DFT results

r2SCAN+D3(BJ) run on HfZrS3Te (space group P3m1), +1.5% biaxial strain in the (0001) plane (remark: without LO-TO splitting) finished: highest-frequency Γ mode without LO–TO splitting = 321 cm^-1
DFT-PBEsol run on hexagonal Ti₄InC₂As (space group P-6m2, hexagonal) (remark: without LO-TO splitting) finished: highest-frequency Γ mode without LO–TO splitting = 631 cm^-1
DFT (r2SCAN) run on Cs2K3NaH4F2 (space group C2), +1% biaxial strain in the (001) plane (remark: without LO-TO splitting) finished: highest-frequency Γ mode without LO–TO splitting = 888 cm^-1
DFT (r2SCAN) run on tetragonal Ag₂HgSnS₄ (space group I-42m, tetragonal), +1% uniaxial deformation along [001], cell otherwise fixed (remark: without LO-TO splitting) finished: highest-frequency Γ mode without LO–TO splitting = 331 cm^-1
DFT (r2SCAN) run on monoclinic ordered Mg₀.₅Zn₀.₅Te₀.₂₅S₀.₇₅ (space group Cm, monoclinic) (remark: without LO-TO splitting) finished: highest-frequency Γ mode without LO–TO splitting = 372 cm^-1
DFT (r2SCAN) run on stannite Cu₂ZnGeTe₄, under uniaxial strain of -3% in the [110] direction (remark: without LO-TO splitting) finished: highest-frequency Γ mode without LO–TO splitting = 227 cm^-1
DFT-PBEsol run on K2TeCl4 (space group I4/mmm) (remark: without LO-TO splitting) finished: highest-frequency Γ mode without LO–TO splitting = 259 cm^-1
DFT-PBEsol run on monoclinic LuScSi₂O₇ (space group C2, monoclinic) (remark: without LO-TO splitting) finished: highest-frequency Γ mode without LO–TO splitting = 1079 cm^-1
rVV10 run on orthorhombic CuSiO₃ (space group Pmma, orthorhombic), +0.5% (001) biaxial strain (remark: not the ground state; without LO-TO splitting) finished: highest-frequency Γ mode without LO–TO splitting = 1020 cm^-1
DFT-PBEsol run on hexagonal CsIrSe₂ (space group P6₃/mmc, hexagonal), lattice fixed to that of CsIrS₂ (remark: without LO-TO splitting) finished: highest-frequency Γ mode without LO–TO splitting = 256 cm^-1
DFT-PBEsol run on monoclinic Ga₄SnO₈ (space group C2/m, monoclinic) (remark: without LO-TO splitting) finished: highest-frequency Γ mode without LO–TO splitting = 748 cm^-1
DFT (r2SCAN) run on tetragonal Mg₂YPt₂ (space group I4/mmm, tetragonal) (remark: without LO-TO splitting) finished: highest-frequency Γ mode without LO–TO splitting = 360 cm^-1
DFT-PBEsol run on orthorhombic ordered In₀.₄Al₀.₆As₀.₆Sb₀.₄ (space group Imm2, orthorhombic) (remark: without LO-TO splitting) finished: highest-frequency Γ mode without LO–TO splitting = 345 cm^-1
hybrid DFT (HSE06) run on hexagonal SrHSBr (space group P6₃mc, hexagonal) (remark: without LO-TO splitting) finished: highest-frequency Γ mode without LO–TO splitting = 2725 cm^-1
DFT-PBEsol run on monoclinic KNa₂TlBrCl₃ (space group Pm, monoclinic) (remark: without LO-TO splitting) finished: highest-frequency Γ mode without LO–TO splitting = 171 cm^-1
vdW-DF run on CoN (space group F-43m), at 6 GPa (remark: without LO-TO splitting) finished: highest-frequency Γ mode without LO–TO splitting = 594 cm^-1
DFT (r2SCAN) run on monoclinic ordered Ca₂SiSe₃.₅S₀.₅ (space group Pm, monoclinic), ε_biax = +1.6% in the (100) plane, all other strains zero (remark: without LO-TO splitting) finished: highest-frequency Γ mode without LO–TO splitting = 477 cm^-1
MACE-MPA-0 (machine-learned potential) run on trigonal MoNi₂P₂ (space group P-3m1, trigonal) (remark: without LO-TO splitting) finished: highest-frequency Γ mode without LO–TO splitting = 336 cm^-1
DFT (r2SCAN) run on cubic CmNi₂ (space group Fd-3m, cubic) (remark: without LO-TO splitting) finished: highest-frequency Γ mode without LO–TO splitting = 255 cm^-1
PET-OMAD-S+D3(BJ) (machine-learned potential) run on BaBi2O4 (space group C2/m), +1.2% biaxial strain in the (100) plane (remark: without LO-TO splitting) finished: highest-frequency Γ mode without LO–TO splitting = 634 cm^-1
DFT (r2SCAN) run on rhombohedral CdB₂GeO₆ (space group R-3, rhombohedral) (remark: without LO-TO splitting) finished: highest-frequency Γ mode without LO–TO splitting = 1246 cm^-1
DFT (r2SCAN) run on tetragonal Nb₂VMn₃ (space group P4/mmm, tetragonal), +1% (110) biaxial strain (remark: without LO-TO splitting) finished: highest-frequency Γ mode without LO–TO splitting = 337 cm^-1
rVV10 run on trigonal In₂ZrF₆ (space group P-3m1, trigonal), -3.6% (0001) biaxial strain (remark: without LO-TO splitting) finished: highest-frequency Γ mode without LO–TO splitting = 551 cm^-1
GFN1-xTB (tight binding) run on trigonal W₃SSe₅ (space group P3m1, trigonal) (remark: without LO-TO splitting) finished: highest-frequency Γ mode without LO–TO splitting = 372 cm^-1
DFT (r2SCAN) run on cubic FrCdCl₃ (space group Pm-3m, cubic), under +2.25% shear between [110] and [001] (remark: without LO-TO splitting) finished: highest-frequency Γ mode without LO–TO splitting = 223 cm^-1
MACE-MPA-0 (machine-learned potential) run on TiRh2Al (space group Fm-3m) (remark: without LO-TO splitting) finished: highest-frequency Γ mode without LO–TO splitting = 288 cm^-1
AM05+SOC run on antiperovskite Ca3SnO (space group Pm-3m), -4.5% uniaxial strain along [111] (remark: without LO-TO splitting) finished: highest-frequency Γ mode without LO–TO splitting = 317 cm^-1
DFT-PBEsol run on trigonal BaMgSbH (space group P3m1, trigonal) (remark: without LO-TO splitting) finished: highest-frequency Γ mode without LO–TO splitting = 932 cm^-1
PET-OMat-S (machine-learned potential) run on hexagonal ZrNi₃Si₂ (space group P6/mmm, hexagonal) (remark: without LO-TO splitting) finished: highest-frequency Γ mode without LO–TO splitting = 438 cm^-1
DFT (r2SCAN) run on L12 ZrRh₃ (remark: without LO-TO splitting) finished: highest-frequency Γ mode without LO–TO splitting = 211 cm^-1
DFT (r2SCAN) run on hexagonal YPd₂Al (space group P6₃/mmc, hexagonal) (remark: without LO-TO splitting) finished: highest-frequency Γ mode without LO–TO splitting = 286 cm^-1
DFT-PBEsol run on rhombohedral In₃Ga₂N₄As (space group R3m, rhombohedral), +2.25% uniaxial deformation along [0001], cell otherwise fixed (remark: without LO-TO splitting) finished: highest-frequency Γ mode without LO–TO splitting = 616 cm^-1